Simulation summary

Task: estimate the r2SCAN+rVV10 with HSE06 band edges result for tetragonal Cu₂HgGeS₄(001) with a cubic SrTiO₃(100) overlayer.
Answer: hole barrier from the film into the substrate -1.53 eV and electron barrier from the substrate into the film 0.718 eV

Q: What does r2SCAN+rVV10 give for Cmcm SrSn(001) on Fm-3m KCl(100)?
A: The minimum distance across the interface d_min is 3.00 angstrom and the potential step due to the interface dipole is 1.28 eV.

Task: estimate the DFT-r2SCAN result for Ca2PbTiO6 (space group P21/c).
Answer: volume per atom 12.3 A^3/atom

Task: estimate the r2SCAN+rVV10 result for a hexagonal Hf(0001)/hexagonal GaN(112̄0) stack, lattice match 4.
Answer: minimum distance across the interface d_min 2.21 angstrom and potential step due to the interface dipole 0.688 eV